First-principles data

Ca4NiHf3O12 in P-1, no. 2, element: O
functional: r²SCAN
energy of a vacancy of O in a face: -0.16 eV

PbVO4 in C2/c, no. 15, element: O
functional: r2SCAN+U
energy of a vacancy of O in a face: 2.67 eV